Computed values

Calculations on a Be(C) center in 4H-SiC (4H crystal with 1E20 cm-3 defects of charge +4, Be shifted off the k-type C site as in a vacancy-interstitial complex, carrier-phonon scattering omitted, orientation-averaged) with PBEsol (partly with r2SCAN force constants) + T-matrix and Boltzmann transport (remark: the same calculation in r2SCAN missed its lab check on dopants that give free carriers; the defect's scattering is probably a little low; from a small supercell, whose images affect the defect strongly) yield a lattice contribution to thermal conductivity at room temperature including boundary scattering with Lb = 20 nm of 22.3 W/(m·K), a lattice contribution to thermal conductivity at room temperature including boundary scattering with Lb = 100 nm of 44.3 W/(m·K) and a lattice contribution to thermal conductivity at room temperature including boundary scattering with Lb = 1000 nm of 79.6 W/(m·K).